Computed values

compound, space group, functional, maximum long-time d-shell magnetic moment in the paramagnetic phase [μ_B], largest instantaneous d-electron local moment [μ_B], quasiparticle mass renormalisation
Ru2Al3, P-3m1, PBEsol+DMFT, 0.066, 1.382, 1.128